First-principles data

DFT (r2SCAN) gives a Ga atom (bonded to 4 O; 3.44 Å from the defect) at an O vacancy (charge +2; the missing O was bonded to 1 In, 1 Ga and 2 Zn; nearest metals Zn at 2.1 Å, Zn at 2.2 Å, In at 2.4 Å, Ga at 2.5 Å and In at 3.0 Å) in non-crystalline In–Ga–Zn oxide with [In]:[Ga]:[Zn] = 2:1:3 (remark: not checked against measurements; a learned potential made the glass; without the cell's charged background, about 0.2 eV higher per unit of positive charge; with the core hole its sign may differ) a ΔEB(Ga 1s, initial state) with respect to the pristine-film Ga average of 0.16 eV and a Ga 1s binding energy shift in the initial-state approximation, relative to the same atom without the defect of 0.26 eV.

DFT (r2SCAN) gives a Ga atom (bonded to 4 O; 3.17 Å from the defect) at an O vacancy (charge +2; the missing O was bonded to 1 In and 2 Zn; nearest metals In at 2.3 Å, Zn at 2.6 Å, Zn at 2.9 Å, Zn at 2.9 Å and Zn at 3.1 Å) in non-crystalline In–Ga–Zn oxide with [In]:[Ga]:[Zn] = 1:3:6 (remark: not checked against measurements; a learned potential made the glass; without the cell's charged background, about 0.2 eV higher per unit of positive charge; with the core hole its sign may differ) a ΔEB(Ga 1s, initial state) with respect to the pristine-film Ga average of -0.23 eV and a Ga 1s binding energy shift in the initial-state approximation, relative to the same atom without the defect of 0.05 eV.